## Ta3W6NbMo2 [Immm]
PET-OMat-S (machine-learned potential) results
remark: without LO-TO splitting
highest Γ-point phonon frequency: 248 1/cm

## Ti3N [Cmmm]
MACE-MPA-0 (machine-learned potential) results
E_form: -0.98 eV/atom

## ordered Ge0.125Si0.875 [P-4m2], +1.5% (001) biaxial strain
Tersoff (force field) results
strain energy: 3.982 meV atom⁻¹
mean in-plane stress σ∥ (positive = tensile): 2.072 GPa

## Ga2STe2 [Cc]
r2SCAN meta-GGA results
effective mass of electrons: 0.34 m_e